Al3B5N8 (P3m1) by r2SCAN+D3(BJ)+SOC => DOS within ~0.4 eV of E_F 0.155 states/eV per atom
Hf2ZrVSe8 (P-3m1), +2% biaxial strain in the (0001) plane by revPBE => DOS within ~0.4 eV of E_F 0.325 states/eV per atom, DOS spin polarization near E_F 60.24 %, maximum local spin moment 1.616 μB
Hf4AlN3 (P63/mmc), +1.5% biaxial strain in the (0001) plane, other dimensions held by DFT-PBEsol => DOS within ~0.4 eV of E_F 0.243 states/eV per atom
Ba2LaCu2TaO8 (P4/mmm) by DFT-r2SCAN (remark: doubtful) => DOS within ~0.4 eV of E_F 0.134 states/eV per atom
hexagonal FeGe (P6/mmm), spins ferromagnetic by WC => DOS within ~0.4 eV of E_F 0.798 states/eV per atom, DOS spin polarization near E_F -54.34 %, maximum local spin moment 1.345 μB; vs experimental value: FeGe (hexagonal, P6/mmm): ordered moment 1.67 μB (for Fe, 4.2 K)
VCo2NiSi2 (Pmn21) by DFT-PBE => DOS within ~0.4 eV of E_F 0.990 states/eV per atom
NiAl2O4 (Fd-3m) by DFT-PBEsol (remark: doubtful) => DOS within ~0.4 eV of E_F 0.415 states/eV per atom, DOS spin polarization near E_F -99.87 %
HfTaMoC3 (P-3m1), at 5 GPa by DFT-PBEsol => DOS within ~0.4 eV of E_F 0.342 states/eV per atom